r2SCAN + T-matrix and Boltzmann transport run on 4H-SiC (P63mc), interstitial Ta, 4H polytype, charge +3, no free-carrier scattering, 1e20 defects/cm³, 300 K, relaxation-time approximation (remark: this method missed its lab check on dopants that give free carriers; the defect's scattering is probably a little low) finished: vibrational frequency below which modes carry 50% of the phonon heat flux = 2.1 THz, phonon MFP at 50% thermal conductivity accumulation = 900 nm